r2SCAN+rVV10 run on TiAl(101) on MoN(10−11) (δ-MoN structure) finished: equilibrium interface separation deq = 1.86 Å
r2SCAN+rVV10 run on rock salt-type TiC(110) covered by Cr(110) finished: equilibrium interface separation deq = 1.41 Å
r2SCAN+rVV10 run on orthorhombic perovskite-type LaGaO3(100) covered by Rh(111) finished: equilibrium interface separation deq = 1.67 Å
r2SCAN+rVV10 run on SiC(10−10) (4H type) covered by CuPd(110) finished: equilibrium interface separation deq = 1.62 Å
r2SCAN+rVV10 run on scheelite-type CaWO4(112) covered by Mo(110) finished: equilibrium interface separation deq = 1.28 Å
r2SCAN+rVV10 run on orthorhombic perovskite-type YAlO3(100) covered by Ta(110) finished: equilibrium interface separation deq = 1.89 Å
r2SCAN+rVV10 run on Ir(111) on YOF(0001) (rhombohedral oxyfluoride structure) finished: equilibrium interface separation deq = 2.43 Å
r2SCAN+rVV10 run on β-YF3-type YF3(001) covered by Pd(111) finished: equilibrium interface separation deq = 2.26 Å